Calculated properties

Task: estimate the r2SCAN meta-GGA result for MgTe in Fm-3m (+1.5% biaxial strain in the (001) plane, other dimensions held).
Answer: energy relative to the unstrained cell 4.304 meV/atom and mean in-plane stress, positive in tension 1.683 GPa

Q: What does SCAN+rVV10 give for Si2Ge3C in Imm2?
A: The volume is 17.7 Å³/atom.